{"formula": "substitutional Al on the Hf site with a paired O vacancy at the 180° domain boundary on the (010) plane in polar Pca2₁ HfO2", "case": "defect complex of charge +1 at (0, 0, 0) and (-0.25, -0.25, -0.25) in the paraelectric parent cell, 3-coordinated O site, one per 53 Å² of wall, tetragonal pattern unreversed, polar layers unshifted, oxygen staying within its cation tetrahedron as the wall advances", "xc": "HSE06 on r2SCAN+rVV10 geometries", "remark": "not checked against measurements; the defect partly reverses its neighbours; the wall slides freely from some places; only estimated from the clean wall's barrier; uncorrected for its images' field, which can attract the wall", "highest overall climb for the wall to pass the defect (easier direction) [eV]": 1.116, "highest overall climb for the wall to pass the defect (harder direction) [eV]": 1.722}
{"formula": "Al(Hf) substitutional point defect at the 180° domain wall with (100) wall plane in FE orthorhombic Pca2_1 Hf0.5Zr0.5O2", "case": "with the tetragonal pattern reversed and the polar layers in register, cations ordered in planes that alternate along c, charge -1, defect at (0, 0, 0) of the non-polar parent's cell, one defect per 51 Å² of wall, wall moving with oxygen crossing the cation plane", "xc": "HSE06 on r2SCAN+rVV10 geometries", "remark": "not checked against measurements; the wall slides freely from some places; uncorrected for its images' field, which can attract the wall", "highest overall climb for the wall to pass the defect (easier direction) [eV]": 0.366, "highest overall climb for the wall to pass the defect (harder direction) [eV]": 0.534}
{"formula": "wurtzite AlN with Sc on an Al site paired with a vacant N site at the 180° domain wall on (21-30)", "case": "kinked IDB*, kink spacing 2½ cells, migrating by kink motion, charge state +1, defect at fractional coordinates (0.333, 0.667, 0) and (-0.333, 0.333, 0) of the nonpolar parent cell, one defect per 82 Å² of wall", "xc": "HSE06 on r2SCAN+rVV10 geometries", "remark": "not checked against measurements; uncorrected for its images' field, which can attract the wall", "highest overall climb for the wall to pass the defect (easier direction) [eV]": 1.386, "highest overall climb for the wall to pass the defect (harder direction) [eV]": 1.386}